Calculated properties

When tetragonal tungsten silicide (001) (11.7 Å thick) is calculated with DFT (PBEsol), the mean density of states in a window of roughly ±0.2 eV centred on EF is 0.506 states/eV per atom.
We ran r2SCAN meta-GGA on Ga5AlN6 [P3m1] and found that its cell length a is 3.170 angstrom and its lattice parameter c is 15.46 angstrom.